First-principles data

[r2SCAN] Mn₅As₄ (space group Cmc2₁, orthorhombic): total magnetic moment per atom = 0.41 μ_B/atom
[r2SCAN] Cu₂Pd₅Nb (space group I4/mmm, tetragonal): absorptive part of the interband relative permittivity at 3 eV = 20, absorptive part of the interband relative permittivity at 5 eV = 6.4